TiRu6Al5 [I4/mmm] / LAK / electronic DOS in a window of about ±0.4 eV centered on the Fermi energy 0.651 states/eV per atom
V2AlC, (11-20) film, about 7 Å thick (on the ordered crystal's own axes), with Si for the outermost Al / GGA-PBEsol / electronic DOS in a window of about ±0.2 eV centered on the Fermi energy 0.659 states/eV per atom
Cu2 Pd5 Sb1 [Fmmm, no. 69], neutral antisite antimony on the copper sublattice (site 1 of 2), 32-atom simulation cell, with respect to the elemental phases / SevenNet-l3i5 (machine-learned potential) / E_f -0.4 eV
Ti2TaMn [P4/mmm], Mo substituting for Ti, 1 in 16 / BEEF-vdW (remark: doubtful: it includes the strain energy of another functional's geometry) / ΔE_sub 0.1 eV
Sc5Sb3S [P-31m] / SCAN+rVV10 / electronic DOS in a window of about ±0.4 eV centered on the Fermi energy 0.668 states/eV per atom
Cu1 La3 [Pnma, no. 62], cobalt replacing copper, 25% Co-doped / r²SCAN / unit cell dimension a 7.146 Å / length of lattice vector b 10.30 Å / c 6.753 Å / doped-site bond distance d_avg, averaged over the 6 nearest neighbours 2.837 Å / volumetric strain based on volume per atom -1.352 %
S1 Se1 Sn1, neutral tin-site vacancy (next to 4 S and 2 Se) in a sheet, 24-atom simulation cell, with respect to the elemental phases / HSE / E_f 4.3 eV
double perovskite Ca2FeOsO6 [P21/c], neutral F interstitial, 40-atom cell, from the pure elements / GGA-PBEsol (remark: doubtful) / E_f -0.3 eV
Co2 Pt3 [I4/mmm, no. 139], (110) surface plane, film 7.6 angstroms in thickness / r²SCAN (remark: doubtful: it includes the strain energy of another functional's geometry) / surface energy 2.2 J m⁻²
Ir2 Si1 [Pnma, no. 62], nickel replacing silicon, 1 out of 8 / MS-B86bl (remark: doubtful: it includes the strain energy of another functional's geometry) / ΔE_sub 1.9 eV
In8Se7S [P3m1], neutral In vacancy (site 2 of 8), 48-atom cell, from the pure elements / rVV10 / E_f 2.3 eV
Al3 Ge2 Mg3 Pt1 [P-62m, no. 189], antimony replacing germanium, 1 out of 6 / r²SCAN / ΔE_sub 0.1 eV